Compound  Symmetry  Case  Method  Remark  Isotropic hyperfine parameter a(⁶⁹Ga) [MHz]  Ga-69 dipolar hyperfine constant A_dip (A∥ = A_iso + 2A_dip) [MHz]
hexagonal GaN  -  Fe–Li defect pair (Fe_Ga–Li_Ga), charge -1, spin 3, about Cs symmetry, nucleus: Ga with 4 N at 1.90 to 1.98 Å, 3.15 Å from the atom with the most spin, mean of 2 alike  r2SCAN on HSE06 geometries  a state with opposed spins is lower; not HSE06's ground state; the isotropic part lacks core polarization; in a test radical the isotropic part was over 25% off the all-electron value  13.3  1.32
beta-Ga2O3  C2/m  Cl–N defect pair (Cl_O–N_O), charge +1, spin 1/2, on the O site with 3 Ga at a mean 1.91 Å and the O site with 3 Ga at a mean 1.87 Å, about C1 symmetry, nucleus: Ga with 3 O at 1.83 to 1.86 Å and 1 N at 1.89 Å, 1.89 Å from the atom with the most spin  DD-PBE0 on HSE06 geometries  the isotropic part lacks core polarization  -120  2.89